Calculated properties

Crystal; System; Functional; Cell volume per atom [Å³ per atom]
half-Heusler ZrRhBi; +1% (001) biaxial strain; MACE-MPA-0+D3(BJ) (machine-learned potential); 21.9